Simulation summary

InGa4Sn [P6/mmm] / r2SCAN / interband ε2 (0.5 eV): 55 / interband ε2 (0.75 eV): 73 / interband ε2 (1 eV): 50 / interband ε2 (1.25 eV): 50 / interband ε2 (1.5 eV): 45 / interband ε2 (2 eV): 35
titanium ditelluride [R-3m] / r2SCAN+rVV10 / interband ε2 (0.5 eV): 8.2 / interband ε2 (0.75 eV): 25 / interband ε2 (1 eV): 33 / interband ε2 (1.25 eV): 14 / interband ε2 (1.5 eV): 7.7 / interband ε2 (2 eV): 5.7
MgCuSi [C2/m] / r2SCAN / interband ε2 (3 eV): 26 / interband ε2 (5 eV): 6.0
Y2HfN3 [I4/mmm] / r2SCAN / interband ε2 (0.5 eV): 0.69 / interband ε2 (0.75 eV): 0.53 / interband ε2 (1 eV): 0.92 / interband ε2 (1.25 eV): 1.0 / interband ε2 (1.5 eV): 0.79 / interband ε2 (2 eV): 0.30
NiGeSe [Pca21] / r2SCAN / interband ε2 (3 eV): 23 / interband ε2 (5 eV): 8.7
Sr2Ir4Sn3Bi [P-4m2] / r2SCAN / interband ε2 (3 eV): 10 / interband ε2 (5 eV): 6.8
Y3NiRh2In3 [P-62m] / r2SCAN / interband ε2 (0.5 eV): 72 / interband ε2 (0.75 eV): 50 / interband ε2 (1 eV): 37 / interband ε2 (1.25 eV): 28 / interband ε2 (1.5 eV): 20 / interband ε2 (2 eV): 17
Nb4Sn2CN [P-3m1] / r2SCAN / interband ε2 (3 eV): 14 / interband ε2 (5 eV): 12